compound & space group & system & measured & method & remark & result \\
\hline
trigonal MnPtTe$_{2}$(10$\bar{1}$0) surface & P$\bar{3}$m1, #164 & film 3.7 angstroms in thickness & - & DFT-PBE & - & mean distance to the nearest neighbour 2.753 Å; distance between the film's outermost nuclei 2.569 Å; shortest distance between two atoms 2.729 Å \\
tetragonal LaSiGeNbO$_{8}$ & I$\bar{4}$m2, #119 & - & - & DFT (r2SCAN) & - & density 5.149 g/cm³; mean distance to the nearest neighbour 1.789 Å; lattice constant a 6.965 Å; lattice constant c 6.123 Å; mean distance from Si to its 4 nearest neighbours 1.656 Å; mean distance from Ge to its 4 nearest neighbours 1.750 Å \\
hexagonal AgMg$_{3}$(0001) surface & P6$_{3}$/mmc, #194 & film 9.7 angstroms in thickness & - & LDA (VWN) & doubtful & density of states within about 0.2 eV of the Fermi level 0.385 states/eV per atom \\
orthorhombic HfSnO$_{4}$(100) surface & Cmmm, #65 & film 10.2 angstroms in thickness & - & HSE06@PBE & - & ionization energy 8.52 eV \\
LiCdSn & P63/mmc & Zn substituting for Sn, 8.33% Zn & - & DFT-PBEsol & - & lattice constant a 4.774 Å; lattice constant c 6.556 Å; mean distance from the doped site to its 3 nearest neighbours 2.610 Å; change in volume per atom -1.111 % \\
B2 KI & - & tellurium at the iodine position, site fraction 1/16 & - & revPBE+D3(BJ) & - & net spin moment of the cell 1 μB; largest spin moment on one atom 0.691 μB \\
orthorhombic CaBe$_{2}$Ge$_{2}$ & Cmme, #67 & nickel at the beryllium position (4-fold site), site fraction 1/12 & - & DFT-PBE & - & lattice constant a 5.696 Å; lattice constant b 5.698 Å; lattice constant c 9.964 Å; mean distance from the doped site to its 4 nearest neighbours 2.414 Å; change in volume per atom 0.108 % \\
orthorhombic La$_{3}$Sc(100) surface & Imm2, #44 & film 3.6 angstroms in thickness & - & AM05 & - & density of states within about 0.2 eV of the Fermi level 2.672 states/eV per atom \\
AlAs(110) surface & - & film 10.1 angstroms in thickness & AlAs (F-43m): electron affinity = 3.5 eV (approximate value) & SCAN & - & electron affinity 4.51 eV \\
rhombohedral In$_{2}$Ga$_{2}$P$_{3}$As & R3m, #160 & - & - & PBE0 & - & computed widest gap near the Fermi level 1.686 eV; computed gap between filled and empty levels 1.686 eV \\
orthorhombic TaRuO$_{4}$ & Cmmm, #65 & - & - & DFT (LDA) & - & formation energy -2.25 eV per atom \\
B20 NiSi(001) surface & P2$_{1}$3, #198 & film 8.9 angstroms in thickness & - & DFT-PBE & - & density of states within about 0.2 eV of the Fermi level 0.332 states/eV per atom \\
monoclinic WMo$_{3}$S$_{5}$Se$_{3}$ & Pm, #6 & bismuth at the selenium position (next to 3 Mo), site fraction 1/6 & - & r2SCAN+D3(BJ)-ATM & doubtful: the moment doesn't fit the electron count, so bands are partly filled on this k-mesh & net spin moment of the cell 0.877 μB; largest spin moment on one atom 0.107 μB \\
monoclinic AlGaP$_{2}$ & Cm, #8 & - & - & DFT-PBE & doubtful & electron effective mass 0.25 electron masses \\
orthorhombic Si$_{2}$CGe(110) surface & Pmn2$_{1}$, #31 & film 9.2 angstroms in thickness & - & rSCAN & - & work function 4.44 eV \\
tetragonal HfZr$_{2}$Ti$_{2}$N$_{5}$(110) surface & I4/mmm, #139 & film 6.7 angstroms in thickness & - & DFT-PBE & - & mean distance to the nearest neighbour 2.149 Å; distance between the film's outermost nuclei 4.711 Å; shortest distance between two atoms 2.004 Å \\
monoclinic WMoS$_{2}$Se$_{2}$ & Pm, #6 & phosphorus at the sulfur position (site 2 of 4), dopant: P, 12.5% & - & r2SCAN+D3(BJ) & - & lattice constant a 5.619 Å; lattice constant b 3.246 Å; lattice constant c 12.59 Å; mean distance from the doped site to its 3 nearest neighbours 2.389 Å; change in volume per atom -0.512 % \\
PtNiAlAs & Pmn21 & (100) surface, 3.7 Å film & - & DFT-PBE & - & density of states within about 0.2 eV of the Fermi level 0.542 states/eV per atom \\
orthorhombic GaAl$_{4}$As$_{5}$ & Imm2, #44 & - & - & DFT-PBEsol & - & computed smallest direct gap 1.336 eV \\
VMn & Pm-3m & (110) surface, 4.0 Å film & - & PET-MAD-S 1.6 (machine-learned potential) & - & surface energy 3.49 J/m² \\
rhombohedral Li$_{2}$IrReO$_{6}$ & R$\bar{3}$, #148 & - & - & DFT-PBE & - & lattice constant a 5.134 Å; lattice constant c 13.33 Å \\
orthorhombic CoCu & Pmmn, #59 & - & - & DFT-PBEsol & - & volume 10.8 Å³ per atom \\
orthorhombic Th$_{2}$SiGe(010) surface & Pmc2$_{1}$, #26 & film 17.6 angstroms in thickness & - & DFT-PBEsol & - & surface energy 1.57 J/m² \\
cubic PtNiSi & F$\bar{4}$3m, #216 & - & - & DFT (LDA) & - & density of states within about 0.2 eV of the Fermi level 0.513 states/eV per atom; mean Fermi velocity 5.721 10⁵ m/s \\
TiMo & Pm-3m & Hf substituting for Ti, 1 in 16 & - & DFT (r2SCAN) & - & lattice constant a 3.166 Å; mean distance from the doped site to its 8 nearest neighbours 2.804 Å; change in volume per atom 1.007 % \\
rhombohedral InGaZnO$_{4}$ & R3m, #160 & neutral oxygen monovacancy (next to 1 Ga), +0.8% biaxial epitaxial strain on (0001) (ordered-phase indexing), 28-atom simulation cell, elemental phases as reference & - & DFT (r2SCAN) & - & formation energy 4.86 eV \\
trigonal AlBN$_{2}$(11$\bar{2}$0) surface & P3m1, #156 & film 7.2 angstroms in thickness & - & PW91 & doubtful: it includes the strain energy of another functional's geometry & surface energy 1.24 J/m² \\
trigonal NiCdSn$_{2}$(10$\bar{1}$0) surface & P$\bar{3}$m1, #164 & film 14.6 angstroms in thickness & - & DFT-PBEsol & - & density of states within about 0.2 eV of the Fermi level 0.467 states/eV per atom \\
HfZrCN & R3m & (11-20) surface, 9.7 Å film & - & rev-vdW-DF2 & - & work function 3.51 eV \\
orthorhombic ZrNiSi$_{2}$(100) surface & Pmn2$_{1}$, #31 & film 5.8 angstroms in thickness & - & DFT-PBEsol & - & surface energy 1.66 J/m² \\
Ti2Ag & I4/mmm & (110) surface, 8.1 Å film & - & DFT (LDA) & - & work function 4.14 eV \\
tetragonal Sr$_{2}$TiSnO$_{6}$(100) surface & I4/m, #87 & film 11.3 angstroms in thickness & - & WC & - & electron affinity 3.46 eV \\